LDA (VWN) predicts that NdSH in P4/nmm has a net moment of 1.0 μB/atom.
PBEsol+SOC gives MnIr3Al2 in P-3m1 (at 5 GPa) a density of states within about 0.2 eV of the Fermi level of 0.362 states/eV per atom, a largest spin moment on one atom of 3.339 μB and a largest orbital moment on one atom, in size of 0.076 μB.